The (11-20) surface of Al2PAs (R3m) (7.9 Å film) was studied in GGA-PBEsol, where its electron affinity (EA) equals 4.42 eV.

Within r2SCAN0, a neutral Sn vacancy defect (Vac_Sn) (site 2 of 2) in monoclinic Sn2GeSi3N8 (Pm) (calculated in a cell of 28 atoms) (remark: doubtful) is found to have a calculated widest band gap in the vicinity of the Fermi level of 2.880 eV.

A neutral Si vacancy defect (Vac_Si) in alpha-cristobalite silica (P4_12_12) (calculated in a cell of 24 atoms) was studied in PBEsol+D3(BJ), where its total spin magnetic moment of the cell equals 4 μ_B and its maximum local spin moment equals 0.861 μ_B.

Within r2SCAN meta-GGA, the O3-sodium cobalt oxide(11-20) surface (R-3m) (5.8 Å thick) is found to have an electron affinity (EA) of 3.11 eV.

The (100) surface of SnSiO4 (P-421m) (6.7 Å film) was studied in r2SCAN+rVV10 (remark: doubtful: it includes the strain energy of another functional's geometry), where its surface energy per unit area equals 1.46 J/m2.

A two-dimensional structure of orthorhombic germanium monosulfide (layer count 1) was studied in DFT-LDA (remark: doubtful: it relaxed to a cell whose proportions differ from the given one's by over 8%), where its cleaving energy equals 0.57 J/m2.

orthorhombic TaWMoP3 (Amm2) was studied in GGA-PBEsol, where its heat of formation equals -0.75 eV/atom.

A neutral Ca vacancy defect (Vac_Ca) in orthorhombic CaGa2S4 (calcium thiogallate) (Cccm) (28-atom host supercell, chemical potentials taken from the elemental phases) was studied in GGA-PBEsol, where its ΔEf equals 7.29 eV.

Neutral H at an interstitial site (H_i) in trigonal Al3SbAs2 (P3m1) (calculated in a cell of 24 atoms) was studied in TPSS, where its calculated electronic gap between occupied and empty levels equals 0.000 eV.

Within DFT-LDA, an O dopant on a N site (O_N) in trigonal NbW2C2N (P3m1) (1 out of 4) is found to have an energy of substitution of -1.00 eV.

Within optB88-vdW, an I dopant on a S site (I_S) in trigonal Hf2SSeTe2 (P3m1) (1 out of 4) (remark: doubtful: it includes the strain energy of another functional's geometry) is found to have an energy of substitution of 0.63 eV.

A two-dimensional structure of Ga3TeSeS was studied in GGA-PBEsol, where its electron affinity (EA) equals 4.09 eV.

Within PET-OMat-S (machine-learned potential), K substituting for Ba in cubic BaF2 (Fm-3m) (1 in 8) is found to have an energy of substitution of 6.19 eV.

Within GGA-PBEsol, the (10-10) surface of Li2HfF6 (P-31m) (12.9 Å film) is found to have a surface energy per unit area of 0.28 J/m2.

Within GGA-PBE, monoclinic Pd2GeSi (P2_1/m) is found to have a V/N of 15.9 Å3/atom.

A two-dimensional structure of monoclinic ZrSe3 (zirconium triselenide) (P2_1/m) (layer count 1) was studied in DFT-LDA, where its electron affinity (EA) equals 4.99 eV.